Calculations on vacancy-mediated Fe diffusion in tetragonal molybdenum disilicide (MoSi₂) (space group I4/mmm, tetragonal) (substitutional on the Mo site, paired with V_Mo) with r2SCAN yield a Bader charge of Fe (at the transition state) of -0.04 e, a magnetic moment of Fe (at the transition state) of 1.46 μB, a relaxation volume (at the transition state) of 3.6 Å³, a shortest Fe-Si distance (at the transition state) of 2.46 Å and a shortest Fe-Mo distance (at the transition state) of 3.09 Å.
Calculations on vacancy-mediated Fe diffusion in cubic nickel disilicide (NiSi₂) (space group Fm-3m, cubic) (substitutional on the Ni site, paired with V_Ni) with r2SCAN yield a Bader charge of Fe (at the transition state) of -0.18 e, a magnetic moment of Fe (at the transition state) of 1.76 μB, a relaxation volume (at the transition state) of 4.9 Å³, a shortest Fe-Si distance (at the transition state) of 2.17 Å and a shortest Fe-Ni distance (at the transition state) of 2.53 Å.
Calculations on cleavage fracture on a (0001) plane decorated with Fe_Ru substitutional defects in hexagonal ruthenium (Ru) (space group P6₃/mmc, hexagonal) (Γ_Fe = 3.95 nm⁻² (1 per 4 primitive 2D cells), cell charge q = 0, cleavage between atomic planes spaced by 2.13 Å, pre-cleavage state with Fe in the host) with r2SCAN yield a Bader charge of Fe of 0.48 e, a shortest Fe-Ru distance of 2.631 Å, a magnetic moment of Fe of 2.78 μB and an expansion normal to the sheet of -0.07 Å.